Cs6AtBr5 [C2/m] was studied in r²SCAN+rVV10, where its first-neighbor distance r(Cs–Br) equals 3.52 Å and its first-neighbor distance r(Cs–At) equals 3.81 Å.
Sc3Zn11 [Immm] was studied in DFT (r2SCAN), where its unscreened Drude plasma energy equals 4.15 eV, its minimum unscreened plasma energy over polarizations equals 3.51 eV, its energy of the lowest-lying plasmon equals 13.14 eV, its plasmonic quality factor −ε1/ε2 at 633 nm equals 0.39, its total solar absorptance of an opaque surface equals 37 % and its daylight transmittance of a 10 nm film equals 30 %.